Compound, Space group, Method, Average plasma frequency [eV]
orthorhombic niobium germanide (Nb2Ge), No. 62, "r2SCAN, from the Fermi surface", 3.25
cubic Li-Pd-Al compound Li2PdAl, No. 216, "r2SCAN, from the Fermi surface", 7.64